## Cd3Hg5O8 (P1)
r2SCAN+D3(BJ) results
me*: 1.07 mₑ

## orthorhombic Cl5 La3 O4 Ti1 (Pnma), -3% biaxial strain in the (100) plane, other dimensions held
r2SCAN+D3(BJ) results
hole conductivity effective mass (directional harmonic mean): 0.901 mₑ
strain-induced change in total energy: 22.62 meV per atom
average in-plane stress (tensile positive): -6.844 GPa